Simulation summary

DFT (r2SCAN) predicts that an O atom (bonded to 1 Ga and 2 Zn; 2.86 Å from the defect) at an O vacancy holding one H (charge -1; as H on metal; the missing O was bonded to 1 In, 1 Ga and 1 Zn; nearest metals Ga at 1.4 Å, In at 1.7 Å, Zn at 2.2 Å, Zn at 3.3 Å and In at 3.5 Å) in amorphous InGaZnO4 (remark: such values missed their lab check; a learned potential made the glass; metals trap two of the electrons, and in HSE06 such forms are almost never as stable as charge +1) has a quadrupole coupling C_Q of ¹⁷O of 5.69 MHz and a field-gradient asymmetry η of 0.67.
LAK on r²SCAN geometries predicts that an O atom (bonded to 2 In and 2 Zn at 1.94 to 2.12 Å) in amorphous In-Ga-Zn-O (In:Ga:Zn = 2:1:1) (quenched structure 4, no defects) (remark: such values missed their lab check; a learned potential made the glass) has a quadrupole coupling C_Q of ¹⁷O of -2.38 MHz.
HSE06 on r²SCAN geometries gives an O atom (bonded to 3 In; to 4 In without the defect; 2.74 Å from the defect) at an O vacancy holding two H (charge 0; as two H on metals; the missing O was bonded to 2 In and 2 Zn; nearest metals Zn at 1.9 Å, Zn at 2.3 Å, In at 2.4 Å, In at 2.6 Å and Zn at 2.7 Å) in amorphous In-Zn-O with In:Zn = 1:3 (remark: such values missed their lab check; a learned potential made the glass; includes a lasting rearrangement of the glass) a quadrupole coupling C_Q of ¹⁷O of -4.51 MHz.
HSE06 on r²SCAN geometries predicts that an O atom (bonded to 2 Ga and 1 Zn; 3.01 Å from the defect) at an O vacancy holding one H (charge -1; as H on metal; the missing O was bonded to 1 In, 1 Ga and 1 Zn; nearest metals Zn at 1.8 Å, In at 2.3 Å, Ga at 2.8 Å, Zn at 3.2 Å and Ga at 3.5 Å) in amorphous In-Ga-Zn-O (In:Ga:Zn = 1:3:2) (remark: such values missed their lab check; a learned potential made the glass; metals trap two of the electrons, and in HSE06 such forms are almost never as stable as charge +1; includes a lasting rearrangement of the glass) has a quadrupole coupling C_Q of ¹⁷O of 5.74 MHz.
DFT (r2SCAN) predicts that an O atom (bonded to 2 In and 1 Zn; 3.02 Å from the defect) at an O vacancy holding one H (charge -1; as H on metal; the missing O was bonded to 2 In and 1 Zn; nearest metals Ga at 1.1 Å, Zn at 1.8 Å, Zn at 2.0 Å, In at 3.3 Å and Zn at 3.4 Å) in amorphous In-Ga-Zn-O (In:Ga:Zn = 3:1:1) (remark: such values missed their lab check; a learned potential made the glass; it may ionize in a larger cell; metals trap two of the electrons, and in HSE06 such forms are almost never as stable as charge +1; the sign means little, as η is near 1) has a quadrupole coupling C_Q of ¹⁷O of -4.74 MHz and a field-gradient asymmetry η of 0.99.
LAK on r²SCAN geometries gives an O atom (bonded to 3 Ga; 3.57 Å from the defect) at interstitial H (charge -1; as H on metal; nearest metals In at 1.8 Å, In at 1.9 Å, Ga at 2.8 Å, Ga at 3.0 Å and Ga at 3.7 Å) in amorphous In-Ga-O with In:Ga = 3:1 (remark: such values missed their lab check; a learned potential made the glass; usually not the lowest form at this charge) a quadrupole coupling C_Q of ¹⁷O of 3.37 MHz.
DFT (r2SCAN) predicts that an O atom (bonded to 1 In and 2 Zn; 3.05 Å from the defect) at an O vacancy (charge 0; the missing O was bonded to 1 In, 1 Ga and 2 Zn; nearest metals Ga at 1.7 Å, Zn at 1.7 Å, In at 1.8 Å, Zn at 2.3 Å and In at 3.4 Å) in amorphous In-Ga-Zn-O (In:Ga:Zn = 1:1:2) (remark: such values missed their lab check; a learned potential made the glass) has a quadrupole coupling C_Q of ¹⁷O of -3.24 MHz and a field-gradient asymmetry η of 0.48.
HSE06 on r²SCAN geometries predicts that an O atom (bonded to 1 In, 2 Ga and 1 Zn; to 2 Ga and 1 Zn without the defect; 2.57 Å from the defect) at an O vacancy holding two H (charge 0; as two H on metals; the missing O was bonded to 1 Ga and 3 Zn; nearest metals Zn at 1.7 Å, Zn at 1.9 Å, Zn at 1.9 Å, Ga at 2.4 Å and In at 3.5 Å) in amorphous In-Ga-Zn oxide (In:Ga:Zn = 1:2:1) (remark: such values missed their lab check; a learned potential made the glass; includes a lasting rearrangement of the glass) has a quadrupole coupling C_Q of ¹⁷O of -3.43 MHz.
DFT (r2SCAN) predicts that an O atom (bonded to 1 In, 1 Ga and 2 Zn at 1.87 to 2.27 Å) in amorphous In-Ga-Zn-O (In:Ga:Zn = 2:2:1) (quenched structure 6, no defects) (remark: such values missed their lab check; a learned potential made the glass) has a quadrupole coupling C_Q of ¹⁷O of -3.62 MHz and a field-gradient asymmetry η of 0.27.
DFT (r2SCAN) gives an O atom (bonded to 3 In; 2.53 Å from the defect) at interstitial H (charge -1; as H on metal; nearest metals In at 1.9 Å, In at 2.2 Å, In at 2.5 Å, In at 2.6 Å and Zn at 3.2 Å) in amorphous In-Ga-Zn oxide (In:Ga:Zn = 4:1:1) (remark: such values missed their lab check; a learned potential made the glass; usually not the lowest form at this charge; includes a lasting rearrangement of the glass) a quadrupole coupling C_Q of ¹⁷O of 4.52 MHz and a field-gradient asymmetry η of 0.43.
HSE06 on r²SCAN geometries predicts that an O atom (bonded to 1 In and 2 Zn at 1.91 to 2.13 Å) in amorphous In-Ga-Zn oxide (In:Ga:Zn = 4:2:3) (defect-free, quenched sample 4) (remark: such values missed their lab check; a learned potential made the glass) has a quadrupole coupling C_Q of ¹⁷O of 4.23 MHz.